Computed values

| Formula | Space group | Functional | Wavelength of the dip in R(λ) [nm] | Reflectivity at the dip wavelength [%] |
|---|---|---|---|---|
| Ca2Pd2P | Immm | r²SCAN | 400 | 35 |
| HfTiSn | P63/mmc | r²SCAN | 400 | 41 |
| BaIrZn2 | Cmcm | r²SCAN | 450 | 49 |
| CaLaZnSn | F-43m | r²SCAN | 660 | 42 |
| Ca3RhC4 | C2/m | r²SCAN | 560 | 27 |
| Sr2InBi4 | P-4m2 | r²SCAN+rVV10 | 620 | 29 |
| NiGa3 | Cmcm | r²SCAN | 400 | 62 |
| Zr3TiO | Pm-3m | r²SCAN | 480 | 56 |
| Sc2IrGe2 | P4/mbm | r²SCAN | 510 | 41 |
| LaRh2B2 | Fddd | r²SCAN | 700 | 39 |
| HfPtCu4 | F-43m | r²SCAN | 740 | 22 |
| Hf5O2N5 | Cm | r²SCAN | 510 | 17 |